Task: estimate the r²SCAN result for Cs₂IBr (P4/mmm).
Answer: calculated Eg 4.6 eV

Task: estimate the BLYP result for HfN (Fm-3m).
Answer: density of states within about 0.4 eV of the Fermi energy 0.282 states/eV per atom